| Formula | Symmetry | System | Theory | Remark | Surface energy [J/m2] |
|---|---|---|---|---|---|
| Ir$_4$Mn | I4/m | (001) slab, 3.8 Å thick film | r2SCAN | not the ground state | 2.78 |
| Ge$_3$O$_4$ | Pbam | (010) slab, 8.4 Å thick film | PBEsol | - | 0.36 |
| MoLaO$_4$ | C2/c | (010) slab, 5.7 Å thick film | r2SCAN | - | 0.93 |
| NbNiB2 | Pnma | (001) surface, 4.1 Å film | HSE06 | doubtful: it includes the strain energy of another functional's geometry | 3.09 |
| Ga$_2$InSb$_3$ | C222$_1$ | (010) slab, 9.4 Å thick film | MACE-MPA-0 (machine-learned potential) | doubtful: the cells may differ in a second way, such as a distortion that only some of them made, so their differences needn't come from the stated change | 0.20 |
| Zr2N2Te | P63/mmc | (11-20) surface, 5.5 Å film | HISS | doubtful: it includes the strain energy of another functional's geometry | 1.08 |
| Cd4ZnS3Se2 | Cm | (010) surface, 8.2 Å film | Stillinger-Weber (force field) | - | 0.88 |
| Zn$_2$PAt | I-42d | (110) slab, 6.3 Å thick film | HSE06 | - | 0.36 |
| Au$_2$Nb | P6/mmm | (11-20) slab, 11.6 Å thick film | r2SCAN | - | 1.93 |
| scheelite-type ScVO4 | I41/a | (001) surface, 10.5 Å film | PBEsol+U | - | 0.64 |
| W$_3$Zr$_3$N$_4$ | C2 | (100) slab, 15.7 Å thick film | r2SCAN+SOC | doubtful: it includes the strain energy of another functional's geometry | 2.04 |
| Al$_2$InP$_2$As | P6$_3$mc | (10-10) slab, 6.9 Å thick film | PBEsol | - | 0.64 |
| ScCaSe$_2$ | P4/mmm | (110) slab, 14.0 Å thick film | r2SCAN+rVV10 | doubtful: it includes the strain energy of another functional's geometry | 0.57 |
| IrF$_4$ | Fdd2 | (100) slab, 11.7 Å thick film | HISS | doubtful: it includes the strain energy of another functional's geometry | 0.88 |
| MnGe | P6/mmm | (10-10) surface, 7.2 Å film | MACE-MPA-0 (machine-learned potential) | - | 1.17 |
| V3Mo | Fm-3m | (110) surface, 6.4 Å film | WC | doubtful: it includes the strain energy of another functional's geometry | 2.98 |